Computed values

Task: estimate the r2SCAN result for RbTlBa$_2$Cl$_6$ (R3, rhombohedral).
Answer: directionally averaged hole effective mass (harmonic mean) 6.204 m0, Voigt–Reuss–Hill shear modulus 4.81 GPa, polycrystalline Young's modulus (Hill) 13.22 GPa, C$_{11}$ 29.32 GPa and C$_{12}$ 19.62 GPa

Q: What does PBEsol give for NaSr$_2$InBr$_6$ (R3, rhombohedral)?
A: The directionally averaged hole effective mass (harmonic mean) is 4.378 m0, the Voigt–Reuss–Hill shear modulus is 5.21 GPa, the polycrystalline Young's modulus (Hill) is 14.37 GPa, the C$_{11}$ is 27.28 GPa, the C$_{12}$ is 18.15 GPa and the C$_{13}$ is 16.37 GPa.

Task: estimate the r2SCAN result for ordered Ba$_{1.5}$Sr$_{0.5}$PbS$_4$ (C2, monoclinic).
Answer: directionally averaged hole effective mass (harmonic mean) 0.964 m0

Task: estimate the LDA result for ordered Mg$_{0.2}$Cd$_{0.8}$Te$_{0.4}$S$_{0.6}$ (Cm, monoclinic).
Answer: directionally averaged hole effective mass (harmonic mean) 0.237 m0

Q: What does r2SCAN+D3(BJ)-ATM give for LaSbO$_4$ (I4$_1$/a, tetragonal) (remark: doubtful)?
A: The directionally averaged hole effective mass (harmonic mean) is 4.011 m0.

Q: What does PBEsol give for YScGa2N4 (P4mm) (remark: doubtful)?
A: The directionally averaged hole effective mass (harmonic mean) is 0.388 m0.

Task: estimate the r2SCAN result for Y$_3$AlGeO$_8$ (Cm, monoclinic) (remark: doubtful).
Answer: directionally averaged hole effective mass (harmonic mean) 2.497 m0

Q: What does r2SCAN give for MgAl$_2$GeO$_6$ (R3, rhombohedral)?
A: The directionally averaged hole effective mass (harmonic mean) is 2.158 m0.

Q: What does HISS give for In$_2$BiSbS$_4$ (P2/m, monoclinic) (remark: doubtful: the gap is so narrow that the bands may be inverted)?
A: The directionally averaged hole effective mass (harmonic mean) is 0.084 m0.

Q: What does AM05 give for ordered Rb$_{0.75}$K$_{0.25}$H (Cmmm, orthorhombic) (remark: doubtful)?
A: The directionally averaged hole effective mass (harmonic mean) is 0.958 m0.

Task: estimate the GAM result for Sn2PbSSeTe (I4mm).
Answer: directionally averaged hole effective mass (harmonic mean) 0.283 m0

Q: What does TASK give for NiPtBr$_6$ (R-3, rhombohedral) (remark: not the ground state)?
A: The directionally averaged hole effective mass (harmonic mean) is 1.964 m0 and the maximum site-projected spin moment is 1.486 μ_B.

Q: What does rSCAN give for MgHfIrTl (F-43m)?
A: The directionally averaged hole effective mass (harmonic mean) is 0.469 m0.

Q: What does r2SCAN give for K2In2As2O (C2/m) (remark: doubtful)?
A: The directionally averaged hole effective mass (harmonic mean) is 0.620 m0.

Task: estimate the HSE06 result for Ba$_3$PdO$_4$ (I4/mmm, tetragonal) (remark: doubtful).
Answer: directionally averaged hole effective mass (harmonic mean) 1.761 m0

Task: estimate the LDA result for Li2TiF6 (Fm-3m) (remark: doubtful).
Answer: directionally averaged hole effective mass (harmonic mean) 2.853 m0

Task: estimate the PBEsol result for ordered Mg$_{0.5}$Zn$_{0.5}$SnP$_{1.5}$Sb$_{0.5}$ (P1, triclinic).
Answer: directionally averaged hole effective mass (harmonic mean) 0.131 m0, Voigt–Reuss–Hill shear modulus 27.84 GPa, polycrystalline Young's modulus (Hill) 72.07 GPa, maximum phonon frequency at Γ (simulation cell) 361.8 cm-1, energy of mixing ΔE$_{mix}$ (reference states: Zn$_2$Sn$_2$P$_3$Sb and Mg$_2$Sn$_2$P$_3$Sb, both in space group C2) 7.672 meV atom⁻¹ and Poisson's ratio (Voigt–Reuss–Hill average) 0.294

Q: What does BLYP give for ordered Mg$_{0.5}$Hg$_{0.5}$F$_2$ (P4/mmm, tetragonal) (remark: doubtful)?
A: The directionally averaged hole effective mass (harmonic mean) is 2.658 m0.

Task: estimate the PBEsol+SOC result for RbIrTe$_2$ (P-3m1, trigonal) (remark: doubtful).
Answer: directionally averaged hole effective mass (harmonic mean) 0.470 m0

Task: estimate the PBEsol result for Ba$_2$CaZn$_3$O$_3$S$_3$ (R3, rhombohedral).
Answer: directionally averaged hole effective mass (harmonic mean) 0.468 m0, Voigt–Reuss–Hill shear modulus 27.94 GPa, polycrystalline Young's modulus (Hill) 73.30 GPa, maximum phonon frequency at Γ (simulation cell) 532.5 cm-1, energy of mixing ΔE$_{mix}$ (reference states: BaZnOS and CaZnOS, both in space group P3m1) -4.783 meV atom⁻¹ and Poisson's ratio (Voigt–Reuss–Hill average) 0.312

Q: What does PBEsol give for CuAlSnS$_4$ (I-4, tetragonal)?
A: The directionally averaged hole effective mass (harmonic mean) is 0.474 m0, the Voigt–Reuss–Hill shear modulus is 24.65 GPa, the polycrystalline Young's modulus (Hill) is 62.10 GPa, the C$_{11}$ is 62.71 GPa and the C$_{12}$ is 29.62 GPa.

Task: estimate the vdW-DF-cx result for HfTi2FeOs2Al6 (Imm2) (remark: doubtful).
Answer: directionally averaged hole effective mass (harmonic mean) 0.642 m0

Q: What does mBJ give for BaO$_3$ (Aea2, orthorhombic)?
A: The directionally averaged hole effective mass (harmonic mean) is 3.247 m0.

Task: estimate the WC result for Hf$_2$N$_2$S (I4/mmm, tetragonal).
Answer: directionally averaged hole effective mass (harmonic mean) 0.667 m0